compound; case; functional; remark; Gibbs energy barrier at 25 °C (largest rise from the reactants or any minimum reached first) [kJ/mol]
aqueous cleavage of the Sn-O bond of Sn(CH3)(OH)2-OSn(OH)2CH3 (a cluster model of a tin-oxo resist) by HO2⁻ (keeping its O-O bond); microsolvated by 3 additional H2O, etchant at 1 M, associative route (new group binds the metal first), not the lowest identified; r2SCAN-D4/SMD//B3LYP-D4; "this method missed its lab check; the metal has fewer neighbors than in many solids, so may react far more easily than its film; the metal may hold too few waters; ωB97M-V's barriers on metals are below measured ones; forms with a further bridge, which can be much lower, were left out"; 27.8
aqueous H2O2/NH3 oxidation of the Si-H bond, with SiH2(SiH3)-H as a cluster model of silicon; 3 extra explicit water molecules, etchant 1 M with components pre-complexed, non-lowest alternative, concerted one-step oxidation; PBE0-D3(BJ)/SMD//B3LYP-D4; this method missed its lab check; 98.0